First-principles data

Formula; Symmetry; System; Theory; Result
Ni3Ti (20-21) surface; P63/mmc, hexagonal; spin polarization neglected; DFT (r2SCAN); surface formation energy 2.64 J/m²
Pt4Si3Zn; R3, rhombohedral; -; DFT-PBEsol; "mass density 13.61 g/cm3; decomposition energy ΔE_d (compound minus competing phases) 151 meV/atom; density of states at the Fermi energy 0.28 per eV per atom"